Computed values

At the r2SCAN+rVV10 with HSE06 band edges level, Fm-3m NbN(100) on F-43m ZnTe(100) (remark: this method failed a lab check: a barrier's change between two metals on one substrate) shows an electron barrier of 0.808 eV and a hole barrier of 1.23 eV. At the r2SCAN+rVV10 with HSE06 band edges level, Pnma Nb2C(100) on Pmc21 ScAlN2(100) [wurtzite (11-20)] (remark: this method failed a lab check: a barrier's change between two metals on one substrate) shows an electron barrier of 1.49 eV and a hole barrier of 2.72 eV. At the r2SCAN+rVV10 with HSE06 band edges level, Fd-3m LaPt2(100) on Pnma CaZrO3(010), fit 2 (remark: this method failed a lab check: a barrier's change between two metals on one substrate) shows an electron barrier of 1.12 eV and a hole barrier of 4.51 eV. At the r2SCAN+rVV10 with HSE06 band edges level, FeB-type ZrGe (110)/tetragonal MgSiAs2 (110) (remark: this method failed a lab check: a barrier's change between two metals on one substrate) shows an electron barrier of 0.952 eV and a hole barrier of 0.804 eV. According to r2SCAN with HSE06 band edges, the interface between PtGa2 and BeTe (110) (remark: this method failed a lab check: a barrier's change between two contacts on one III–V crystal; this method failed a lab check: a barrier's change between two nitrides or other such compounds on Si or Ge) has an electron barrier of 1.69 eV and a hole barrier of 0.717 eV. At the r2SCAN+rVV10 with HSE06 band edges level, cubic TiRu (110)/cubic NaF (100) (remark: this method failed a lab check: a barrier's change between two metals on one substrate) shows an electron barrier of 2.16 eV and a hole barrier of 6.68 eV. According to r2SCAN+rVV10 with HSE06 band edges, orthorhombic ZrPtGe (101)/tetragonal Ba3SiO5 (112) (remark: this method failed a lab check: a barrier's change between two metals on one substrate) has an electron barrier of 2.17 eV and a hole barrier of 2.77 eV. At the r2SCAN+rVV10 with HSE06 band edges level, monolayer WSSe (Se side down) on NbSe2 (remark: this method failed a lab check: a barrier's change between two contacts, against spectra) shows an electron barrier of 1.95 eV and a hole barrier of -0.0156 eV. According to r2SCAN+rVV10 with HSE06 band edges, cubic YSb (100)/monoclinic As2Te3 (201) (remark: this method failed a lab check: a barrier's change between two metals on one substrate) has an electron barrier of 0.0769 eV and a hole barrier of 0.588 eV. At the r2SCAN+rVV10 with HSE06 band edges level, face-centered cubic Pt (100)/orthorhombic Ba2PdF6 (100) (remark: this method failed a lab check: a barrier's change between two metals on one substrate) shows an electron barrier of 1.20 eV and a hole barrier of 2.83 eV. According to r2SCAN+rVV10 with HSE06 band edges, hexagonal Ti2GaC (0001)/hexagonal MoS2 (0001), fit 2 (remark: this method failed a lab check: a barrier's change between two metals on one substrate) has an electron barrier of 0.678 eV and a hole barrier of 0.769 eV. According to r2SCAN+rVV10 with HSE06 band edges, face-centered cubic Pd (111)/TiO2 (101) [I4_1/amd], fit 2 (remark: this method failed a lab check: a barrier's change between two metals on one substrate) has an electron barrier of 0.410 eV and a hole barrier of 3.18 eV. As measured, Pd on TiO2 has a Schottky barrier for electrons of 0.67 eV (initial value in air, before hydrogen exposure). According to r2SCAN+rVV10 with HSE06 band edges, hexagonal close-packed Lu (0001)/trigonal CaMg2Sb2 (0001) (remark: this method failed a lab check: a barrier's change between two metals on one substrate) has an electron barrier of -0.0160 eV and a hole barrier of 1.19 eV. At the r2SCAN+rVV10 with HSE06 band edges level, cubic ZrC (100)/rhombohedral Ba3W2O9 (11-20) (remark: this method failed a lab check: a barrier's change between two metals on one substrate) shows an electron barrier of 2.10 eV and a hole barrier of 2.82 eV. According to r2SCAN+rVV10 with HSE06 band edges, Ag(001) on Li2CO3(001) (zabuyelite structure) has an electron barrier of 3.19 eV. According to r2SCAN with HSE06 band edges, the interface between Nb and Ge (110) has an electron barrier of 0.660 eV and a hole barrier of -0.00724 eV. According to r2SCAN+rVV10 with HSE06 band edges, body-centered cubic W (110)/B3 AlSb (110) (remark: this method failed a lab check: a barrier's change between two metals on one substrate) has an electron barrier of 0.596 eV and a hole barrier of 0.959 eV. At the r2SCAN+rVV10 with HSE06 band edges level, cubic ScAl3 (111)/trigonal SrMg2As2 (0001) (remark: this method failed a lab check: a barrier's change between two metals on one substrate) shows an electron barrier of 0.871 eV and a hole barrier of 0.987 eV. According to r2SCAN with HSE06 band edges, Cu on InGaAs2(001) (remark: this method failed a lab check: a barrier's change between two contacts on one III–V crystal; this method failed a lab check: a barrier's change between two nitrides or other such compounds on Si or Ge) has an electron barrier of 0.0638 eV and a hole barrier of 0.455 eV. At the r2SCAN+rVV10 with HSE06 band edges level, cubic YPt3 (100)/rhombohedral InSe (0001) (remark: this method failed a lab check: a barrier's change between two metals on one substrate) shows an electron barrier of 0.441 eV and a hole barrier of 0.683 eV. According to r2SCAN+rVV10 with HSE06 band edges, 3C-Ag (111)/trigonal BaZnO2 (0001) (remark: this method failed a lab check: a barrier's change between two metals on one substrate) has an electron barrier of 1.80 eV and a hole barrier of 2.18 eV. According to r2SCAN+rVV10 with HSE06 band edges, the NiAl (110)/monolayer α-In2Se3 (octahedral In down) contact (remark: the sheet didn't stay whole; this method failed a lab check: a barrier's change between two contacts, against spectra) has an electron barrier of -0.136 eV and a hole barrier of 1.67 eV. According to r2SCAN+rVV10 with HSE06 band edges, fcc Cu (100)/rhombohedral KYS2 (10-11) (remark: this method failed a lab check: a barrier's change between two metals on one substrate) has an electron barrier of 0.706 eV and a hole barrier of 2.55 eV. According to r2SCAN+rVV10 with HSE06 band edges, fcc Cu (110)/cubic CsBr (110) (remark: this method failed a lab check: a barrier's change between two metals on one substrate) has an electron barrier of 2.09 eV and a hole barrier of 3.48 eV.